DFT results

GaFe2La (P6_3/mmc, no. 194), on the lattice of LaFe2Si; LDA; net spin moment 0.68 μB per atom
CuFe2Cr (I4/mmm, no. 139); PBEsol+SOC (remark: doubtful); net spin moment 0.57 μB per atom
TlMnOSe (P4/nmm); r2SCAN; net spin moment 0.99 μB per atom
CrScO4 (I4_1/amd, no. 141), started as Fddd; r2SCAN; net spin moment 0.17 μB per atom